Calculated properties

transition-state theory on rev-vdW-DF2//r²SCAN+rVV10 gives the reaction [C4H9S]* + SiH3(NSi2H6) → NSi2H6* + [C4H9S]SiH3 at a full inhibitor layer of butanethiol (bound by BuSH → C4H9S* + ½ H2; 5.6 per nm²), less one molecule per cell, on clean TiN (100) facet (10 Pa gas pressure, 1.78 nm² cell) (remark: not checked against measurements; a higher saddle may lie on the way; an unconfirmed saddle; its electronic state is in doubt; other bonds change too; the reference layer relaxed to a lower form; with estimated vibrations) a common logarithm of the net per-site reaction rate in s⁻¹ at 150 °C, competition from other reactions ignored of -24.2, a common logarithm of the net per-site reaction rate in s⁻¹ at 250 °C, competition from other reactions ignored of -20.2 and a common logarithm of the net per-site reaction rate in s⁻¹ at 350 °C, competition from other reactions ignored of -17.5.

HSE06-D3(BJ)//r²SCAN+rVV10 predicts that bis(N,N'-diisopropylacetamidinato)cobalt adsorbed on a full inhibitor layer of (dimethylamino)trimethylsilane (bound by SiMe3(NMe2) + H* → SiC3H9* + C2H7N; 2.8 per nm²) on a-SiO2 with a surface OH coverage of 4.1 per nm² (supercell area of 1.45 nm²) (remark: not checked against measurements; one patch of a glass that a learned potential made; the slab has a lower form) has a molecular adsorption energy (negative if bound) of -0.86 eV.

HSE06-D3(BJ)//r²SCAN+rVV10 gives the reaction [C2H2N3]* + HfCp(NMe2)3 → NMe2* + [C2H2N3]Hf(C5H5)(NMe2)2* (HfCp(NMe2)3 = (cyclopentadienyl)tris(dimethylamido)hafnium) at a full inhibitor layer of 1,2,4-triazole (bound by triazole + OH* → C2H2N3* + H2O; 4.2 per nm²) on a-HfO2 with a surface OH coverage of 6.7 per nm² (supercell area of 1.19 nm²) (remark: not checked against measurements; one patch of a glass that a learned potential made) a final-state energy with products adsorbed, relative to reactants at infinite separation of -0.57 eV.

r²SCAN+rVV10 predicts that the reaction [C4H9S]* + Hf(NEtMe)4 → NEtMe* + [C4H9S]Hf(NEtMe)3 (Hf(NEtMe)4 = tetrakis(ethylmethylamido)hafnium) at a full inhibitor layer of butanethiol (bound by BuSH → C4H9S* + ½ H2; 6.1 per nm²), less one molecule per cell, on clean W(110) surface (supercell area of 1.48 nm²) (remark: not checked against measurements; from a constrained structure, not a true saddle; the reference layer relaxed to a lower form) has an E_TS relative to the separated reactants of 6.92 eV and a reaction barrier from the adsorbed state of 7.64 eV.

rev-vdW-DF2//r²SCAN+rVV10 gives the reaction Si(NCO)4 → Si(NCO)3* + NCO* on clean Ru(0001) surface (supercell area of 1.01 nm²) (remark: not checked against measurements) a reaction energy to the adsorbed products relative to the separated reactants (annealed surface) of -2.11 eV.

r²SCAN+rVV10 predicts that the reaction Ru(tmm)(CO)3 → Ru(tmm)(CO)2* + CO* (Ru(tmm)(CO)3 = tricarbonyl(trimethylenemethane)ruthenium) at a full inhibitor layer of isopropanol (bound by iPrOH → C3H7O* + ½ H2; 3.4 per nm²), less one molecule per cell, on clean Cu(111) surface (supercell area of 1.48 nm²) (remark: the inhibitors move aside, over an unknown barrier) has a transition-state Ru–C distance (reacting atoms) of 2.69 angstrom and a transition-state C–Cu distance (reacting atoms) of 1.91 angstrom.

rev-vdW-DF2//r²SCAN+rVV10 gives the reaction [C4H9S]* + MoF6 → F* + [C4H9S]MoF5* at a full inhibitor layer of butanethiol (bound by BuSH → C4H9S* + ½ H2; 5.9 per nm²) on bare Mo(110) (1.54 nm² cell) (remark: not checked against measurements) a final-state energy with products adsorbed, relative to reactants at infinite separation of -0.75 eV and an E(separated products) − E(separated reactants) of 1.98 eV.